[HSEsol] MgO, Na_Mg–Li_Mg complex, energetically preferred configuration in each charge state (remark: the supercell may bias an open shell's anisotropy; not checked against measurements): lowest (most negative or least positive) strain derivative of the formation energy among defect orientations, (001) biaxial tension, q = 0 = -97 meV/%, upper bound over defect orientations of the formation energy change per unit tensile biaxial strain in the (001) plane, defect charge 0 = -82 meV/%, lowest slope of formation energy vs. tensile strain among defect orientations, uniaxial stress along [110], charge 0 = -90 meV/%, rate of change of the formation energy with uniaxial-stress tensile strain along [110], q = 0, highest value over orientations = 0 meV/%
[DD-r2SCAN] bixbyite In₂O₃ (Ia3̄, no. 206), Zn_In–N_O complex, energetically preferred configuration in each charge state (remark: the supercell may bias an open shell's anisotropy; not checked against measurements): lowest (most negative or least positive) strain derivative of the formation energy among defect orientations, (001) biaxial tension, charge state +2, Fermi level at the valence band maximum = -90 meV/%, maximum dE_f/dε over defect orientations for biaxial tensile strain in the (001) plane, q = +2, EF at the VBM = 19 meV/%, strain sensitivity of the defect formation energy under [110] uniaxial tensile stress, signed minimum over orientations (q = +2, Fermi level at VBM) = -36 meV/%, upper limit over orientations of the formation energy vs. tensile strain slope, uniaxial stress along [110], charge +2, Fermi energy at the valence band edge = 38 meV/%